Calculated properties

According to HSE06, SrMgIrGa in R3m (constrained to the SrMgNiGa lattice) has a density of states within about 0.2 eV of the Fermi level of 0.495 states/eV per atom.
According to LDA, SrRh2SiAs in I4mm has a density of states within about 0.2 eV of the Fermi level of 0.538 states/eV per atom.
According to PBEsol+SOC, InZn in Fd-3m has a density of states within about 0.2 eV of the Fermi level of 0.392 states/eV per atom.
According to r²SCAN, Al2ZrTi in P4mm has a density of states within about 0.2 eV of the Fermi level of 0.810 states/eV per atom, a mean Fermi velocity of 3.326 10⁵ m/s, a Drude plasma energy (mean over directions) of 4.226 eV, a Drude plasma energy (in the basal plane) of 4.774 eV, a Drude plasma energy (along c) of 2.830 eV and a resistivity times mean free path, ρλ (mean over directions) of 11.52 10⁻¹⁶ Ω m².
At the PBEsol level, Zr4PdAg3 in P4/mmm shows a density of states within about 0.2 eV of the Fermi level of 0.964 states/eV per atom.
According to LAK, MoPd2Au2 in P-3m1 has a density of states within about 0.2 eV of the Fermi level of 0.728 states/eV per atom.
At the PBEsol level, Ta2WSiC4 in P3m1 (+1.6% biaxial strain in (0001), no Poisson relaxation) shows a density of states within about 0.2 eV of the Fermi level of 0.506 states/eV per atom, an energy relative to the unstrained cell of 9.367 meV/atom and a mean in-plane stress, positive in tension of 7.040 GPa.
According to PBEsol, Mo2GeN in P6_3/mmc (remark: doubtful: it relaxed to a cell whose proportions differ from the given one's by over 8%) has a density of states within about 0.2 eV of the Fermi level of 0.865 states/eV per atom.
According to HSE06, HfV3C4 in Pm-3m has a density of states within about 0.2 eV of the Fermi level of 0.408 states/eV per atom, a shear modulus (Hill average) of 220.2 GPa, a Young's modulus (Hill average) of 531.9 GPa, an elastic constant C11 of 633.3 GPa, an elastic constant C12 of 138.2 GPa and an elastic constant C44 of 203.6 GPa.
At the HSE06 level, Mn2GaBi3 in P-4m2 shows a density of states within about 0.2 eV of the Fermi level of 0.451 states/eV per atom, a spin polarisation near the Fermi level of -23.38 % and a largest spin moment on one atom of 4.484 μB.
At the LDA level, CaLa2Ru in P4/mmm shows a density of states within about 0.2 eV of the Fermi level of 1.183 states/eV per atom.
According to PBEsol+SOC, cubic perovskite SrFeO3 has a density of states within about 0.2 eV of the Fermi level of 0.227 states/eV per atom, a largest spin moment on one atom of 2.841 μB and a largest orbital moment on one atom, in size of 0.024 μB. Measurements on it find an ordered moment of 2.7 μB (cubic perovskite, for Fe, 77 K, stoichiometric, helical order).
According to HSE06, Zr2InAl in P4/mmm has a density of states within about 0.2 eV of the Fermi level of 0.506 states/eV per atom, a mean Fermi velocity of 5.231 10⁵ m/s, a shear modulus (Hill average) of 60.92 GPa, a Young's modulus (Hill average) of 153.2 GPa, an elastic constant C11 of 188.4 GPa and an elastic constant C12 of 65.79 GPa.
At the SOGGA11 level, TiNb6In in Pm-3 shows a density of states within about 0.2 eV of the Fermi level of 1.302 states/eV per atom.
According to LDA, IrNiCu in I4mm (under 5 GPa) has a density of states within about 0.2 eV of the Fermi level of 1.207 states/eV per atom and a mean Fermi velocity of 2.802 10⁵ m/s.
According to r²SCAN, PtAgCu in I4mm has a density of states within about 0.2 eV of the Fermi level of 0.353 states/eV per atom, a Drude plasma energy (mean over directions) of 7.122 eV, a Drude plasma energy (in the basal plane) of 7.509 eV, a Drude plasma energy (along c) of 6.278 eV, a resistivity times mean free path, ρλ (mean over directions) of 8.730 10⁻¹⁶ Ω m² and a resistivity times mean free path, ρλ (in the basal plane) of 7.628 10⁻¹⁶ Ω m².
According to r²SCAN, TaVMoP3 in Cm has a density of states within about 0.2 eV of the Fermi level of 0.444 states/eV per atom, a Drude plasma energy (mean over directions) of 3.281 eV and a resistivity times mean free path, ρλ (mean over directions) of 17.97 10⁻¹⁶ Ω m².
According to AM05, TiAs in P-6m2 (-3% biaxial strain in the (0001) plane) has a density of states within about 0.2 eV of the Fermi level of 1.158 states/eV per atom, a mean Fermi velocity of 2.350 10⁵ m/s, a spin polarisation near the Fermi level of -19.98 %, a largest spin moment on one atom of 0.351 μB, an energy relative to the unstrained cell of 13.95 meV/atom and a mean in-plane stress, positive in tension of -4.007 GPa.
According to PBEsol, HfRuCoP2 in I-4m2 has a density of states within about 0.2 eV of the Fermi level of 0.430 states/eV per atom, a shear modulus (Hill average) of 94.17 GPa, a Young's modulus (Hill average) of 248.9 GPa, an elastic constant C11 of 354.5 GPa, an elastic constant C12 of 149.6 GPa and an elastic constant C13 of 175.1 GPa.
According to AM05, ScTiMn4 in F-43m (remark: doubtful) has a density of states within about 0.2 eV of the Fermi level of 1.441 states/eV per atom, a spin polarisation near the Fermi level of 44.95 % and a largest spin moment on one atom of 1.251 μB.
At the LDA level, Ru2Rh in C2/c shows a density of states within about 0.2 eV of the Fermi level of 0.880 states/eV per atom.
According to LDA (VWN), Co2VSi3 in P-4m2 has a density of states within about 0.2 eV of the Fermi level of 0.473 states/eV per atom.
According to HSE06, TiGaSi in Cmcm has a density of states within about 0.2 eV of the Fermi level of 0.341 states/eV per atom.
According to HSE06, CdZnGaAl2 in I4mm has a density of states within about 0.2 eV of the Fermi level of 0.216 states/eV per atom.